Compound & Space group & System & Functional & Remark & Result \\
\hline
homogeneous gas-phase conversion of MoCl4 to Mo(N(CH3)2)Cl3 by ligand exchange with Al(N(CH3)2)3 releasing Al(N(CH3)2)2Cl & - & - & ωB97X-D3(BJ) & - & 298 K reaction entropy at 1 bar 33.9 J/(mol K); zero-point energy difference (products minus reactants) 0.8 kJ/mol \\
baddeleyite (ZrO2) & - & Te dopant on an O site, at the O site with 4 Zr neighbors (average distance 2.21 Å), spin moment 1 μB in the +3 charge state and 0 μB in the +2 charge state, with the +2 charge state in a metastable structure & r2SCAN & it has rearranged away from the named sites; one charge is never the lowest (negative U); such energies were too low in their lab check & vertical emission energy for radiative capture of an electron by the defect in charge state +3 1.21 eV; vertical optical transition energy for electron ionization at q = +2 3.47 eV \\
a-Si3N4 with 4.3 NH2/nm² and 4.3 NH/nm² & - & reaction N-H* + MoCl5 → N-MoCl4* + HCl at a full inhibitor layer of benzotriazole (bound by benzotriazole + NH2* → C6H4N3* + NH3; 3.4 per nm²), less one molecule per cell,, 1.16 nm² of surface per supercell & HSE06-D3(BJ)//r2SCAN+rVV10 & not checked against measurements; from a constrained structure, not a true saddle; its edge-sharing tetrahedra may be unusually reactive; one patch of a glass that a learned potential made; the products lie above the transition state; the slab has a lower form & apparent activation energy relative to the separated reactants -1.00 eV; transition-state energy difference between the inhibited and uninhibited surfaces (inhibited − uninhibited, each at its best site) 0.26 eV \\
gas-phase reaction SnH2(OH2) → SnH2 + H2O & - & - & ωB97M-V//PBE0-D3(BJ) & not checked against measurements & bond dissociation enthalpy at 298 K 49.8 kJ/mol; free energy change ΔG for the reaction at 298 K, 1 bar 16 kJ/mol; free energy change ΔG for the reaction at 500 K, 1 bar -8 kJ/mol; free energy change ΔG for the reaction at 700 K, 1 bar -31 kJ/mol \\
Sn_Se in a puckered SnSe single layer without substrate & - & - & r2SCAN+rVV10 + SOC & one charge is never the lowest in HSE06 (negative U); such values missed their lab check & ε(0/+1) − E_v 0.17 eV; E_c − ε(0/+1) 1.13 eV; vacuum-aligned ε(+1/0) -4.48 eV \\
methylated amorphous SiO2 with 2.8 Si-CH3/nm² and 1.4 OH/nm² (model of SiOCH) & - & reaction [C4H10O3P]* + Ru(PhEt)(Et-chd) → [C4H10O3P]Ru(PhEt)* + Et-chd (Ru(PhEt)(Et-chd) = (1-ethyl-1,4-cyclohexadiene)(ethylbenzene)ruthenium) at a full inhibitor layer of butylphosphonic acid (bound by BuPO3H2 + OH* → PC4H10O3* + H2O; 0.7 per nm²), 1.45 nm² of surface per supercell & r2SCAN+rVV10 & not checked against measurements; one patch of a glass that a learned potential made; the slab may have a lower form & reaction energy from the separated reactants to the separated products 2.64 eV \\
diamond cubic Si & - & pair made of C at a substitutional site and interstitial H, charge 0, C3v symmetry, local vibrational mode: the 2nd highest of 4, a bend or wag of H across its bond to C, 2-fold degenerate & r2SCAN & - & harmonic vibrational wavenumber 947 cm^-1; harmonic mode frequency ω (64-site supercell, Brillouin zone sampled at one point) 952 cm^-1; vibrational frequency in the harmonic approximation with the defect's C labelled as ¹³C rather than ¹²C 944 cm^-1 \\
bare W(110) & - & C atom (bonded to H and 2 N, and to 2 W of the surface) of intact adsorbed 1,2,4-triazole, coverage 0.88 per nm² & r2SCAN ΔSCF on r2SCAN+rVV10 geometries & not checked against measurements & core-level C 1s binding-energy shift (relative to C bonded to H and 2 N in gaseous triazole, 1.32 and 1.34 Å from its heavy neighbours, after adding the adsorbate-free surface's work function) -1.90 eV; initial-state part of the C 1s shift (relative to C bonded to H and 2 N in gaseous triazole, 1.32 and 1.34 Å from its heavy neighbours, after adding the adsorbate-free surface's work function) 1.53 eV; final-state (screening) part of the C 1s shift (relative to C bonded to H and 2 N in gaseous triazole, 1.32 and 1.34 Å from its heavy neighbours, after adding the adsorbate-free surface's work function) -3.43 eV \\
GaP & F-43m & C on P's site at the intrinsic stacking fault on (111), charge -1 & PBEsol on rescaled r2SCAN geometries (VASP) & not checked against measurements; uncertain by about 0.005 eV from the potential step across the fault & dopant segregation energy at the site closest to the fault plane, taken from the side of the polar fault with the lower dopant energy, negative values meaning segregation is favored 0.050 eV; dopant segregation energy at the most favorable site near the fault, taken from the side of the polar fault with the lower dopant energy, negative values meaning segregation is favored 0.002 eV \\
an isolated pair of neutral Cr and In atoms & - & lowest electronic state found, relative to the separate atoms & scalar-relativistic LDA & not checked against measurements & interaction energy ΔE_int at 0.25 Å 11858.4 eV; interaction energy ΔE_int at 0.3 Å 7616.5 eV; interaction energy ΔE_int at 0.35 Å 5123.9 eV; interaction energy ΔE_int at 0.4 Å 3576.8 eV; interaction energy ΔE_int at 0.45 Å 2580.6 eV; interaction energy ΔE_int at 0.5 Å 1910.6 eV \\
single Pb atom on free-standing ML 1T-PtS2 with a top-bottom S vacancy pair at the shortest possible separation & - & relaxed adsorbed position, 46 atoms per periodic cell of the sheet & r2SCAN+rVV10 & - & E_HOMO vs. vacuum level on the side with the atom -5.52 eV; ε_LUMO relative to E_vac on the atom's side -5.02 eV \\
Ru & P6_3/mmc, No. 194 & Zn substituting for Ru at the I2 intrinsic stacking fault on (0001) & r2SCAN & this method missed its lab check; the reference site may not be converged & change in fault energy per 1% of sites, estimated for a dilute random solid solution -24.7 mJ/m² \\
free-standing (001) nanosheet of β-Ga2O3 (C2/m) containing 8 layers of cations & - & indices in the a, b, c = 12.2, 3.0, 5.8 Å setting, adsorbate-free & r2SCAN+rVV10 & not checked against measurements & surface energy per unit area (mean of both faces) 1.9 J/m^2; energy relative to the bulk β (C2/m) phase 272.3 meV per cation; magnitude of the vacuum-level offset between the two faces 0.00 eV \\
Ru at the Σ3 (112)[1-10] coherent twin boundary in bcc Mo & - & substitutional (Mo replaced), solute loading 1.37 atoms per nm² & r2SCAN & - & shortest Ru–Mo interatomic distance 2.67 Å; net Bader charge of the Ru solute atom -0.85 e; dilation normal to the GB plane relative to the clean GB -0.02 Å \\
α-Ti & P6_3/mmc, No. 194 & Re at a substitutional site & RPBE & the same calculation in PBEsol missed its lab check & lowest principal elastic dipole moment (positive sign: defect expands the lattice) -8.3 eV; P_2, elastic dipole tensor eigenvalue with P_1 ≤ P_2 ≤ P_3 (positive for expansion) -3.6 eV; elastic dipole tensor, max. principal value (> 0 for expansion) 3.5 eV \\
low-density amorphous InGaZnO4 (4.75 g/cm³) & - & Zn atom (bonded to 3 O; 3.20 Å from the defect) at interstitial H (charge +1; as a hydroxyl; nearest metals Ga at 2.4 Å, Zn at 2.5 Å, Zn at 2.7 Å, Zn at 2.7 Å and Zn at 3.2 Å) & r2SCAN & such values missed their lab check; a learned potential made the glass & ⁶⁷Zn quadrupolar coupling constant C_Q 56.6 MHz; asymmetry parameter of the nuclear quadrupole interaction 0.13 \\
rock-salt LuS & - & after r2SCAN structural relaxation & HSE06 + Boltzmann transport with a constant mean free path & the same calculation in r2SCAN missed its lab check & apparent carrier conc. n_Hall at 295 K (from magnitude of avg. R_H) 3.29 ×10²² cm⁻³; Hall mobility at 295 K divided by the mean free path in nm 2.02 cm2/V·s \\
Se–W pair (neutral atoms, isolated) & - & zero of energy at infinitely separated atoms, lowest electronic state obtained & scalar-relativistic r2SCAN & not checked against measurements & interaction energy ΔE_int at 0.35 Å 8622.8 eV; interaction energy ΔE_int at 0.4 Å 5872.9 eV; interaction energy ΔE_int at 0.45 Å 4136.6 eV; interaction energy ΔE_int at 0.5 Å 2971.3 eV; interaction energy ΔE_int at 0.6 Å 1554.5 eV; interaction energy ΔE_int at 0.7 Å 859.7 eV \\
B2 PdMg & - & after r2SCAN structural relaxation & PBEsol & the lattice has imaginary phonons at 295 K in one or more functionals & ρλ at constant λ 8.04 ×10⁻¹⁶ Ω m² \\
zinc-blende-type AlN alloyed with Dy at a cation fraction of 8.33% & - & stress-free, Al44Dy4N48 SQS supercell, one configuration & HSE06 on r2SCAN+rVV10 geometries & not checked against measurements & relative energy (wurtzite phase = 0) 62.9 meV per formula unit \\
HNMe2 adsorbed on bare NiSi(010), in the setting Pnma, whose b is the shortest axis & - & 0.89 intact molecules per nm² & vdW-DF2 & not checked against measurements; the thin slab distorts; the surface is metastable, as it has a lower form & adsorption energy, defined as E(adsorbate/surface) − E(surface) − E(free adsorbate) -1.03 eV \\
layered hexagonal (held flat) AlN with In on 33.3% of the cation sites & - & clamped to the wurtzite phase's (0001) plane at +2% biaxial strain, one quasi-random Al32In16N48 cell & LDA & not checked against measurements & energy difference from the wurtzite film, E − E_film(wurtzite) 379.6 meV per formula unit \\
(10-10) face of wurtzite-phase ZnO, initially adsorbate-free, following hydrogen uptake of 11.9 atoms/nm² & - & periodic surface cell, 1.34 nm² in area & HSE06//r2SCAN+rVV10 & - & highest occupied energy level in the top half of the slab with respect to vacuum -7.46 eV; E_CBM − E_vac for the slab's top half -3.73 eV \\
a-In-Ga-Zn-O (In:Ga:Zn = 2:1:3) containing an F_i defect & - & site of a threefold-coordinated fluoride anion at charge -1, F bound to Zn at 2.13 Å and In at 2.36 and 2.45 Å, E_F at the bottom of the conduction band, with respect to ½F2 & HSE06 (relaxed in HSE06) & a learned potential made the glass; not checked against measurements; one site in one model & energy required to form the defect in charge state -1 -2.62 eV \\
gaseous Se(OH) & - & - & PBE0-D3(BJ) & - & interatomic distance between the central selenium atom and the oxygen atom of the ligand 1.774 Å; partial charge on the central Se from IAO population analysis 0.26 e; q_Bader(Se), central atom 0.43 e \\
an isolated pair of neutral Ni and Pb atoms & - & lowest electronic state found, classical scattering by the repulsive part of the potential, by centre-of-mass energy & scalar-relativistic r2SCAN & not checked against measurements & momentum-transfer cross section at 100 eV 4.69 Å²; momentum-transfer cross section at 300 eV 3.03 Å²; momentum-transfer cross section at 1000 eV 1.70 Å²; momentum-transfer cross section at 3000 eV 0.944 Å² \\
Si0.5Ge0.5(100) (2×1) reconstruction with one H on each atom of the dimers & - & etch step (*Ge)2(*SiH)GeH + HF(g) → (*Ge)(*SiH)GeHF + *GeH (HF breaking the Ge-Ge back bond), periodic surface cell, 1.22 nm² in area & ωB97M-V//r2SCAN+rVV10 & not checked against measurements; one random arrangement of the alloy & reactant adsorption energy before reaction (negative means binding) -0.21 eV; reaction energy ΔE_r from the isolated reactants to the product 0.35 eV \\
NiAl (CsCl structure) Σ3 (111)[1-10] STGB containing Co substituted for Al & - & 3.52 solutes per nm² of boundary & PBEsol + Landauer transport & the same calculation in r2SCAN missed its lab check on pure metals' clean boundaries; what a magnetic solute adds depends strongly on the functional; may not be converged & spin-up resistance-area product 1.97 fΩ m²; spin-down areal resistance 3.00 fΩ m² \\
Ta & Im-3m, No. 229 & freestanding 1.87 nm (110) film, conduction along [001] at 300 K, 8 atomic planes thick & r2SCAN & not checked against measurements & G_ball/W 39.6 G₀/nm; ballistic conductance per unit area 1.64 ×10¹⁵ S/m²; ratio of ballistic conductance per cross-sectional area to that of the bulk 0.932; (σ/τ)/(σ/τ)_bulk at equal constant τ 0.841 \\
reaction SiN(CH3)2* + H* → HN(CH3)2* + Si* on Si-terminated C49-TiSi2(021) (axes a < c < b) & - & - & r2SCAN+rVV10//rev-vdW-DF2 & not checked against measurements & reaction energy E_rxn, non-interacting separate adsorbates 0.44 eV \\
PtI4 & Pbca & - & rev-vdW-DF2 & on a k-mesh that can miss the band edges & calculated band gap 0.7 eV \\
gaseous MoCp2⁺ & - & quartet, cation of: bis(cyclopentadienyl)molybdenum & ωB97X-D3(BJ) & - & stockholder (Hirshfeld) charge on Mo 0.61 e; Hirshfeld charge per Cp ligand 0.20 e; Hirshfeld spin on Mo 2.60; Hirshfeld spin population on each cyclopentadienyl ligand 0.20 \\